First-principles data

- decomposition of surface-bound MoO$_2$F$_2$ to surface-bound MoOF$_2$ and O on Mo(110) with 10.7 coadsorbed CO per nm², 1.12 nm² cell: harmonic transition-state theory on RPBE//rev-vdW-DF2 (remark: the layer rearranges into a higher form than its reference, and a lower one may exist; may be too fast, as any rise to the separated fragments isn't counted; the reactant is unbound in this method, so this means little) log10 of the forward rate coefficient in s⁻¹ at 200 °C 1.2, log10 of the forward rate coefficient in s⁻¹ at 300 °C 3.1, log10 of the forward rate coefficient in s⁻¹ at 400 °C 4.5
- a single Ti adatom at a B step (with a triangular microfacet) of Al(111): transition-state theory on RPBE with r2SCAN+rVV10's prefactor (remark: the same calculation in r2SCAN+rVV10 missed its lab check on barriers; the adatom is metastable, as it's lower once it enters or rearranges the surface; functionals disagree on its spin; the prefactor is assumed, and may be tenfold off) Γ$_{edge}$ per path for hops along the step foot at 25 °C 1.5e+09 s⁻¹, Γ$_{edge}$ per path for hops along the step foot at 100 °C 6.9e+09 s⁻¹, Γ$_{edge}$ per path for hops along the step foot at 250 °C 3.9e+10 s⁻¹, Γ$_{edge}$ per path for hops along the step foot at 400 °C 1e+11 s⁻¹
- amorphous In-Ga-Zn oxide (In:Ga:Zn = 2:1:3), O atom (bonded to 1 In, 1 Ga and 2 Zn; 2.50 Å from the defect) at an O vacancy with one H 2.6 Å away (charge -1; as H on metal; the missing O was bonded to 3 In and 1 Zn; the metals nearest to the vacant site are In at 1.8 Å, Zn at 2.3 Å, In at 2.3 Å, In at 2.6 Å and Zn at 2.8 Å): HSE06 on r2SCAN geometries (remark: such values missed their lab check; a learned potential made the glass; it may ionize in a larger cell; metals trap two of the electrons, and in HSE06 such forms are almost never as stable as charge +1) ¹⁷O C_Q -3.04 MHz
- acid hydrolysis of the Si–Cl bond in Si(SiH$_3$)$_3$–Cl (a cluster model of halogen-etched silicon) by H$_3$O⁺ in aqueous solution, no further explicit waters, etchant at 1 mol/L, direct path with no adduct: PBE0-D3(BJ)/SMD//B3LYP-D4 (remark: this method missed its lab check; with so few waters the barrier may be far off) Gibbs free energy barrier at 25 °C (largest rise from the reactants or any preceding minimum) 185.2 kJ mol⁻¹, log10 of the per-bond transition state theory rate in s⁻¹ at 25 °C in 1 M etchant -19.6
- amorphous multicomponent oxide with In, Ga and Zn cations in a mole ratio of 1:1:2, O atom (bonded to 1 In and 3 Zn; 3.30 Å from the defect) at an O vacancy holding one H (charge -1; as H on metal; the missing O was bonded to 1 In, 1 Ga and 2 Zn; nearest metals In at 1.7 Å, Zn at 2.1 Å, Zn at 2.2 Å, Ga at 2.6 Å and Ga at 3.5 Å): HSE06 on r2SCAN geometries (remark: such values missed their lab check; a learned potential made the glass; metals trap two of the electrons, and in HSE06 such forms are almost never as stable as charge +1) ¹⁷O C_Q -3.68 MHz
- dangling bond on an As atom bonded to two Ga atoms and one In atom close to the In$_{0.5}$Ga$_{0.5}$As(110)/Al$_2$O$_3$ interface, 1.1 Å into the In0.5Ga0.5As from interface 2, the lower (110) face of In0.5Ga0.5As against Al2O3, total charge -1, reaction: As-H + H in a bond of the channel → bare As + H2: HSE06 (remark: one path at one site in one model; the bonds that change differ from those named; the products have a lower arrangement; not checked against measurements) reverse activation energy 1.53 eV
- GeTe in No. 160, polar rhombohedral structure, in tension along [2-1-13], other stresses relaxed: r2SCAN strain energy at 10% tensile strain 15.3 meV atom⁻¹, strain energy at 11.2% tensile strain 18.0 meV atom⁻¹, strain energy at 12.5% tensile strain 20.9 meV atom⁻¹, strain energy at 15% tensile strain 26.4 meV atom⁻¹
- baddeleyite (O$_2$Zr), Ti$_{Zr}$-F$_{O}$, charge 0, spin 1/2, on the O site with 3 Zr at a mean 2.09 Å, about C1 symmetry, nucleus: F with 1 Ti at 2.14 Å and 2 Zr at 2.18 to 2.28 Å, part of the defect, 2.14 Å from the atom with the most spin: r2SCAN on HSE06 geometries (remark: in a test radical the isotropic part was over 25% off the all-electron value) isotropic part of the fluorine-19 hyperfine coupling 4.78 MHz, anisotropic hf coupling A$_{aniso}$ of ¹⁹F (A∥ = A$_{iso}$ + 2A_aniso) 10.1 MHz
- the reactant complex of the gas-phase reaction Hf(N(CH3)2)3Cp + cyclo[NHSiH2NHSiH2] → Hf(NHSiH2NHSiH2(cyclo[CHCHCHCHCH]))(N(CH3)2)3, singlet; second reactant: a molecular model of a silazane ring of two Si; surface modeled: silicon nitride: ωB97X-D3(BJ) r(N–Si) for the extra bond linking the two reactants 1.99 Å, N-Si Mayer bond order (extra bond between the reactants) 0.60, total Hirshfeld charge of the reactant 1 fragment 0.16 e
- BN in No. 186, wurtzite structure, in shear on (0001) along [1-100], other stresses relaxed: HSE06 on r2SCAN geometries (remark: the same calculation in r2SCAN missed its lab check; in r2SCAN an instability sets in before the peak) ideal shear strength τ$_{max}$ (estimated at the strain where the r2SCAN stress peaks) 78.2 GPa
- perovskite SrTiO3 with 6 Ca for Sr and 6 Hf for Ti in 8 formula units, one quasi-random cell, stress-free, space group P1, pseudocubic axes a ≤ b ≤ c: PBEsol (remark: not checked against measurements; the perovskite cell's tilts and polarity may come from its cation order; the cell is polar, so this may be a frozen ferroelectric's response; omits the quantum motion that keeps real SrTiO3 non-polar; includes local shifts around the defects) P$_{ion}$ (formal charges) 8.0 μC cm⁻²
- amorphous In-Zn mixed oxide with a molar In-to-Zn ratio of 1:3, O atom (neighbours Zn at 2.06 Å (which has 4 O), Zn at 2.08 Å (4 O), In at 2.13 Å (4 O), In at 2.17 Å (5 O); 2.64 Å from the defect) at an O vacancy holding one H (charge +1; as H on metal; the missing O was bonded to 1 In and 3 Zn; nearest metals Zn at 1.7 Å, Zn at 2.2 Å, In at 2.2 Å, Zn at 2.5 Å and Zn at 3.2 Å): r2SCAN (remark: not checked against measurements; a learned potential made the glass; without the cell's charged background, about 0.2 eV higher per unit of positive charge; with the core hole its sign may differ) O 1s XPS binding energy shift (initial-state approximation) referenced to the mean of all O sites in the defect-free film 0.71 eV, initial-state O 1s core-level binding energy shift relative to the same atom in the defect-free structure 0.54 eV
- NNb in No. 187, Cl trapped at a vacancy of Nb, Cl next to 6 N and 8 Nb, including the vacancy's formation, Cl taken from Cl2 gas, removed Nb referred to the pure element: RPBE on rescaled r2SCAN geometries (remark: not checked against measurements) heat of solution without zero-point correction 6.58 eV, ZPE-corrected solution energy (ZPE from r2SCAN) 6.61 eV
- Ta5N6 in P63/mcm, C trapped at a vacancy of Ta, the lowest of the inequivalent Ta sites, C next to 1 N, host N/Ta displaced off the lattice sites: r2SCAN (remark: not checked against measurements; the real crystal is probably full of vacancies, unlike this ideal one; a site further from the vacancy may bind it more) binding energy of interstitial carbon to the vacancy excluding ZPE (positive for attraction) -0.21 eV, E$_{bind}$(C_i–vacancy) incl. ZPE (attraction positive) -0.21 eV
- H_i near the Al$_2$SiO$_5$/GaN(0001) interface, 3.3 Å into the amorphous Al2SiO5 from interface 2, the N face, (000-1), of GaN against Al2SiO5, bonded to 1 O at charge +1, bonded to 2 Al at charge -1: r2SCAN (remark: one site in one model; shallow levels aren't counted; includes a wider rearrangement of the stack) q(E$_F$ = E$_{VBM}$), GaN 1 e, q(E$_F$ = E$_{CBM}$), GaN -1 e
- (101) surface of α-cristobalite SiO$_2$ with 4.9 Q³ silanols per nm², reaction O-InMe2* + MeNH2 → O-InMe(NHMe)* + CH4 (co-reactant's ligand exchange; following O-H* + InMe3 → O-InMe2* + CH4; the grafted In is bonded to one O and one OH of the surface), 1.63 nm² cell: HSE06-D3(BJ)//r2SCAN+rVV10 with a CCSD(T) cluster correction (remark: r2SCAN+rVV10 missed its lab check on barriers) activation energy from the adsorbed state 1.40 eV, energy of the transition state with respect to the infinitely separated reactants 0.34 eV
- reaction MoO2Cl2* + SiH3* → MoO2Cl* + SiH3Cl* on Mo5Si3(110): non-spin-polarized r2SCAN+rVV10//rev-vdW-DF2 (remark: the same calculation in rev-vdW-DF2 missed its lab check; these minima needn't be the lowest) forward barrier height from the neighboring reactant-side minimum to the saddle point 0.398 eV, reverse activation barrier from the local minimum immediately after the transition state 0.597 eV
- bixbyite-structure In$_2$O$_3$(111) fluorinated to 3.4 F per nm², ligand transfer F* + AlCl(CH3)2 → Cl* + AlF(CH3)2, which hands Cl to a top In atom (originally bonded to 3 O and 3 F), 1.78 nm² cell: r2SCAN+rVV10 ZPVE correction to ΔE$_{rxn}$ (separated products relative to separated reactants) 0.01 eV
- extra O atom at an interstitial site near the amorphous HfO$_2$/amorphous Al$_2$O$_3$ interface, 5.8 Å into the amorphous HfO2 from interface 1, bonded to 3 Hf + 1 O at charge +2, bonded to 4 Hf at charge -2: HSE06 (remark: one site in one model; the defect moves or rebonds away from this site; its depth differs with its charge; this method missed its lab check) isotropic 17O hyperfine parameter at the most spin-polarized atom in charge state -1 -74.2 MHz
- short-circuited TiB$_2$(0001)/Zn$_{0.67}$Mg$_{0.33}$O(0001)/TiB$_2$(0001) capacitor with a wurtzite film and Ti-terminated electrodes, 8 cation planes thick, ordered alloy with zigzag chains of the rarer cation, AlB2-type TiB2 strained to fit the film, single domain: PBEsol with a finer k-mesh on r2SCAN+rVV10 geometries (remark: the same calculation in HSE06 missed its lab check; the electrode is strained by up to 7.3%; an interface reacted; carriers spilled into the film in r2SCAN+rVV10, so barriers and fields reflect a pinned band edge, not the interface) Φ$_n$ (P pointing away from the interface) -1.30 eV, electron Schottky barrier height with polarization pointing toward the interface 0.10 eV, hole SBH at the interface on the tail side of the polarization vector 2.88 eV, hole Schottky barrier height with polarization pointing toward the interface 1.49 eV
- NTa in No. 189, ε-phase structure, in tension along [2-1-10], other stresses relaxed: r2SCAN lateral strain in the [0001] direction at 15% elongation -1.6 %, lateral strain in the [0001] direction at 17.5% elongation -1.8 %, lateral strain in the [0001] direction at 19% elongation -1.8 %, lateral strain in the [0001] direction at 19.6% elongation -1.9 %, lateral strain in the [0001] direction at 20% elongation -1.9 %, lateral strain in the [0001] direction at 20.6% elongation -1.9 %
- zinc-blende AlAs in F-43m, vacancy of Al, net spin 2 μB at charge +1 and 3 μB at charge 0, in a metastable form at charge +1: r2SCAN (remark: the same atoms are lower as another defect; may be a broken-symmetry spin state; the spin is unsure; one charge would lose its carrier to a band; this method missed its lab check) trap level E$_t$ − E$_v$ (1+/0) -0.13 eV, trap depth E$_c$ − E$_t$ (1+/0) 1.94 eV
- NiSi$_2$ in No. 225, vacancy-mediated migration of Fe, on Ni's site, paired with a vacancy of Ni: r2SCAN (remark: not checked against measurements; activation energies built on it missed their lab check) migration barrier in all three dimensions 4.44 eV, E$_{saddle}$,max (solute hops) − E$_{min}$ (solute–vacancy pair) 4.44 eV
- hydroxylated hexagonal La$_2$O$_3$(0001) at a coverage of 10.0 OH per nm², band of the O-H stretch of OH bonded to Hf and La (one mode per cell) at the reacting site after the step O-HfCl3* + H2O → O-HfCl2(OH)* + HCl (earlier: HfCl4 binds at O-H and loses Cl as HCl), 1.2 nm² cell: r2SCAN+rVV10 (remark: such values missed their lab check in r2SCAN+rVV10; one of several forms of this termination; the product may have lower forms) harmonic wavenumber 3818 cm⁻¹, anharmonic wavenumber estimated from a Morse potential 3632 cm⁻¹, harmonic frequency of the deuterated isotopologue (D replacing H) 2779 cm⁻¹
- crystalline GaP (F-43m) containing 6.25 Sn_Ga impurities per hundred Ga sites (1.5×10²¹ cm⁻³), periodic array of neutral dopants, at the undoped r2SCAN lattice: r2SCAN (remark: not checked against measurements) change in Fermi level penetration into the conduction band caused by the spin–orbit interaction (undoped host, rigid-band model, matched electron concentration) 0.000 eV
- amorphous multicomponent oxide with In, Ga and Zn cations in a mole ratio of 5:1:3, In atom (neighbours O at 2.14, 2.21, 2.21, 2.22, 2.22 and 2.46 Å; nearest metal Zn at 3.05 Å), defect-free, quenched sample 5: r2SCAN ΔSCF (remark: not checked against measurements; a learned potential made the glass) ΔE$_B$(In 3d) with respect to the pristine-film In average 0.13 eV
- Fe_4/1T-PtSe$_2$ (monolayer), lowest flat-lying form: r2SCAN+rVV10 (remark: the flat form isn't level) min. d(Fe–Fe), intracluster 2.25 Å, shortest adsorbate–Se(surface) distance 2.45 Å, net Bader charge of the cluster 1.51 e, cluster-projected net spin moment, Hirshfeld scheme 12.7 Bohr magnetons, cluster–support adhesion energy, E$_{adh}$ (gas-phase cluster fixed in the adsorbed geometry as reference, positive for binding) 4.54 eV
- Al$_3$Ru$_2$ in No. 139, Ti$_{Al}$ center, the lowest of the inequivalent sites: RPBE on r2SCAN geometries (remark: not checked against measurements) Ti impurity formation energy, referenced to bulk Ti and bulk Al -0.40 eV
- Ni2Al3 in P-3m1, free-standing 1 nm thick (11-20) film, 5 atomic layers: RPBE on rescaled r2SCAN geometries DOS at E$_F$ 0.417 states/(eV atom)
- In adatom on clean wz-ZnO(10-10), single-adatom limit: transition-state theory on r2SCAN+rVV10 (remark: this method missed its lab check on barriers; may depend on the cell and k-mesh) rate constant k$_{hop}$(25 °C) per path, easiest direction 4.6e+07 s⁻¹, rate constant k$_{hop}$(100 °C) per path, easiest direction 3.7e+08 s⁻¹, rate constant k$_{hop}$(250 °C) per path, easiest direction 4e+09 s⁻¹, rate constant k$_{hop}$(400 °C) per path, easiest direction 1.5e+10 s⁻¹
- substitutional Re on the Ta site in amorphous Cu$_{50}$Ta$_{50}$, mean over sites: r2SCAN (remark: a learned potential made the glass) electrons lost by Re according to Bader charge analysis -0.99 e, Bader volume of Re 19.9 Å^3, on-site magnetic moment of Re 0 Bohr magnetons, shortest Re–X distance (X = any atom) 2.52 Å
- elementary reaction SiH$_4$* → SiH$_3$* + H* on Si-terminated WSi$_2$(112) (tetragonal phase) at a preadsorbed Si coverage of 14.5 nm⁻², 1.24 nm² cell: optB88-vdW//rev-vdW-DF2 (remark: not checked against measurements; the surface itself rearranges; the layer rearranges into a lower form than its reference; an adsorbed state may be short-lived; the search may have missed a lower arrangement of the layer) Δ$_r$E for separately adsorbed species -1.70 eV